First-principles data

| Compound | Space group | Method | Formation energy relative to the convex hull [meV per atom] | Cohesive energy per atom [eV per atom] | D_calc [g/cm^3] |
|---|---|---|---|---|---|
| La6TcO12 | R-3, #148 | r2SCAN meta-GGA | 6 | 6.64 | 6.15 |